First-principles data

formula  symmetry  system  method  result
CdNa2GeSe4  I-42m, tetragonal  -  optB88-vdW  V/N 24.4 Å³ per atom
Lu4PbBaO8  Amm2, orthorhombic  -3% biaxial strain in the (001) plane  DFT-r2SCAN  distance from Pb to its farthest first-shell neighbor 2.410 Å; strain perpendicular to the (001) plane 2.537 %
Ti3TaNb2Mn3Ru3  Cmm2  -  PET-OMat-S (machine-learned potential)  G_Hill 93.75 GPa; VRH Young's modulus 244.2 GPa; highest zone-center phonon frequency of the computed cell 326.9 cm⁻¹; mixing enthalpy with respect to P4mm TiNbMnRu and P4mm TiTaMnRu 0.813 meV atom⁻¹; Poisson's ratio from the Hill-averaged bulk and shear moduli 0.302; speed of sound (longitudinal, polycrystalline) 5.971 km/s
ZnCu2SiSSe3  Cm, monoclinic  -0.8% biaxial strain in the (001) plane  DFT-HSE06  calculated band gap Eg 1.84 eV